Calculated properties

Formula; Space group; Method; Remark; Formation energy referenced to the Fm-3m phases of Tl2SnCl6 and Cs2SnCl6 [meV atom⁻¹]
Cs3TlSn2Cl12; P-4m2; HSEsol; doubtful: it includes the strain energy of another functional's geometry; 2.597